gaseous Co(CO)(py), name: carbonyl(pyridine)cobalt; ωB97M-V//ωB97X-D3(BJ) (remark: not checked against measurements; a ground state's spin is unsure; spin-contaminated); EA_adiab: 0.69 eV
monoclinic hafnium oxide (No. 14), complex of zirconium at the hafnium position and niobium at the hafnium position, charge -1, spin 1, about C1 symmetry, nucleus: Hf with 7 O at 2.06 to 2.25 Å, 3.39 Å from the atom with the most spin; hybrid DFT (HSE06) (remark: hardly checked against measurements for such a metal; the isotropic part lacks core polarization); hafnium-177 hyperfine interaction tensor eigenvalue closest to zero: 5.82 MHz; intermediate-magnitude principal value of the ¹⁷⁷Hf hyperfine tensor: 6.24 MHz; hafnium-177 hyperfine interaction tensor eigenvalue farthest from zero: 6.37 MHz
gaseous Mn(iPr-amd), name: (N,N'-diisopropylacetamidinato)manganese; G0W0@ωB97X-D3(BJ)//ωB97X-D3(BJ) (remark: not checked against measurements); ionisation energy of occupied level 1, counted from the highest, degenerate levels grouped: 6.2 eV; ionisation energy of occupied level 2, counted from the highest, degenerate levels grouped: 7.7 eV; ionisation energy of occupied level 3, counted from the highest, degenerate levels grouped: 9.2 eV; ionisation energy of occupied level 4, counted from the highest, degenerate levels grouped: 10.1 eV; ionisation energy of occupied level 5, counted from the highest, degenerate levels grouped: 10.5 eV; ionisation energy of occupied level 6, counted from the highest, degenerate levels grouped: 10.5 eV
silver (Ag) (No. 225), unsupported (111) film with a thickness of 0.71 nm, made, 3 atomic layers thick, top surface covered by an ordered nitrogen overlayer at 6.9 atoms nm⁻²; DFT (r2SCAN) (remark: not checked against measurements; magnetic here, unlike the bulk, perhaps spuriously; the adsorbed layer is unstable against desorbing as molecules); adsorption energy per N atom relative to ½ N2 (negative = bound, no ZPE): 3.23 eV
(001)-oriented polar orthorhombic Hf0.5Zr0.5O2 (space group Pca2_1) between short-circuited (110)-oriented molybdenum electrodes, film 8 cation planes thick, ordered alloying, bcc Mo at the film's in-plane lattice constant, sharp monodomain, cubic fluorite reference for P, Nb monolayer substituting the top electrode's film-side first plane, polarization pointing from the bottom interface toward the top; RPBE on r2SCAN+rVV10 geometries (remark: the same calculation in HSE06 missed its lab check); Schottky barrier for electrons ΦBn (P away from the contact): 1.39 eV; electron SBH at the interface on the head side of the polarization vector: 1.06 eV; p-type Schottky barrier with polarisation pointing away from the interface: 2.77 eV; hole SBH at the interface on the head side of the polarization vector: 3.11 eV
amorphous HfO2/monolayer WSe2 stack, Hf atom (bonded to 7 O at 2.05 to 2.50 Å and 1 Cl at 2.38 Å; bonded to the added Cl; 2.8 Å into the amorphous HfO2 from the interface) at an O dangling bond (backed by one Hf) with Cl in place of the O (charge 0; 1.2 Å into the amorphous HfO2 from the interface) in a stack; r2SCAN ΔSCF on HSE06+D3(BJ) geometries (remark: atoms' shifts narrowly missed their lab check; one small model of the interface; the frozen core made Hf's shifts 21% too large in test molecules); ΔEB(Hf 4f) relative to the same atom in the defect-free system: 0.24 eV
amorphous InGaZnO4 with 6.9 OH per nm², band of the O-H stretch of hydrogen-bonded OH bonded to two Zn (one mode per cell) at the reacting site before the step O-H* + O-SiH2(NHtBu)* → (O)2SiH2* + tBuNH2 (earlier: SiH2(NHtBu)2 binds at O-H and loses NHtBu as tBuNH2), 1.2 nm² cell; r2SCAN+rVV10 (remark: such values missed their lab check in r2SCAN+rVV10; one small patch, and a learned potential made the glass; rough for a hydrogen-bonded group); Morse-corrected vibrational frequency: 3474 cm^-1
zinc telluride (ZnTe) (No. 216), vacancy on the tellurium sublattice, spin magnetic moments of 0 and 1 μB in charge states +2 and +1, respectively; DD-r2SCAN (remark: one charge is never the lowest (negative U); such values missed their lab check); E_rel (q = +2, from the q = +1 geometry): 0.98 eV; E_rel (q = +1, from the q = +2 geometry): 0.61 eV
Ge(100)-(2×1), with one OH and one H on each dimer, and every OH on the same side of the row, surface O atom (bonded to Ge, and to Ti of the adsorbate; 0.1 Å above the adsorbate-free surface's top heavy atom) beside the adsorbed product of the step O-H* + Ti(OiPr)4 → O-Ti(OiPr)3* + iPrOH, coverage 0.78 per nm²; r2SCAN ΔSCF on r2SCAN+rVV10 geometries (remark: its lab check passed, but had no case like this; the product may have lower forms); O 1s core-level binding energy (CLBE, from the surface's pre-adsorption vacuum level, aligned to one measured peak): 534.98 eV
4H-silicon carbide, complex of phosphorus at the carbon position and magnesium at the silicon position, on the quasi-cubic site of C and the quasi-cubic site of Si, net spin 2 μB at charge +1 and 1 μB at charge 0; DFT (r2SCAN) (remark: the spin is unsure; such energies were too low in their lab check); vertical photoluminescence energy for electron capture at charge +1: 2.21 eV; vertical photoionisation energy for hole release from charge state +1: 0.40 eV
amorphous In-Ga-Zn oxide (In:Ga:Zn = 2:3:1), Ga atom (bonded to 5 O; 3.44 Å from the defect) at an O vacancy with one H 2.0 Å away (charge -1; as H on metal; the missing O was bonded to 1 In and 2 Ga; the metals nearest to the vacant site are In at 1.5 Å, Ga at 2.0 Å, Ga at 2.6 Å, Zn at 3.3 Å and Ga at 3.4 Å); DFT (r2SCAN) (remark: not checked against measurements; a learned potential made the glass; it may ionize in a larger cell; metals trap two of the electrons, and in HSE06 such forms are almost never as stable as charge +1; without the cell's charged background, about 0.2 eV higher per unit of positive charge; with the core hole its sign may differ); Ga 1s binding energy shift without final-state effects, relative to the Ga average in the defect-free film: -0.34 eV; initial-state Ga 1s core-level binding energy shift relative to the same atom in the defect-free structure: 0.00 eV
a-In-Zn-O (cation ratio In:Zn = 2:1), O atom (bonded to 2 In and 2 Zn; 2.90 Å from the defect) at an O vacancy (charge 0; the missing O was bonded to 1 In and 3 Zn; nearest metals Zn at 1.9 Å, In at 2.2 Å, Zn at 2.3 Å, Zn at 2.3 Å and In at 3.3 Å); HSE06 on r2SCAN geometries (remark: such values missed their lab check; a learned potential made the glass; includes a lasting rearrangement of the glass); ¹⁷O NMR quadrupolar coupling parameter C_Q: 2.28 MHz